iridium (Ir) [Fm$\bar{3}$m, No. 225], (111) cleavage through a layer of substitutional Ru on Ir sites, Γ_Ru = 3.91 nm⁻² (1 per 4 primitive 2D cells), cell charge q = 0, cleaved between atomic planes spaced by 2.22 Å
functional: RPBE on rescaled r2SCAN geometries
remark: not checked against measurements; may be of another magnetic state
change in the work of rigid separation from the pure host value, per ruthenium atom: 0.31 eV
maximum traction under rigid separation (estimated at the r2SCAN peak-traction opening): 38.3 GPa
relative change in cohesive strength vs. the pure crystal (estimated at the r2SCAN peak-stress separation): 2.6 %